crystal, space group, case, theory, remark, result
Sb2Te2S, -, sheet, DFT (r2SCAN), -, electron affinity (EA) 4.23 eV
cubic ordered BaZr0.5Ti0.5O3, Fm-3m, -, rev-vdW-DF2, doubtful, hole effective mass (harmonic mean over directions) 1.137 m0